Calculated properties

Crystal	Case	Functional	Remark	Base-10 logarithm of the uptake rate on Cu(111) relative to SiO2 at 250 °C
bare Cu(111) versus amorphous SiO2 with 4.1 OH per nm²	initial uptake of HfCl4 after the inhibitor acetic acid (100 Pa; a full layer wherever it stays), precursor at 10 Pa	transition-state theory on r2SCAN+rVV10 (no better than guessing on published processes)	this method missed its lab check on sticking probabilities; first steps on ideal surfaces, not a film's selectivity; one patch of a glass that a learned potential made; the slab has a lower form; this approach missed its lab check on selectivity; uptake on Cu(111) is rough; uptake on SiO2 may be too low	2.9